Simulation summary

Within PBE, the (100) surface of Pt3Au2Cu [C2/m] (4.3 Å film) is found to have a surface energy of 1.53 J/m2.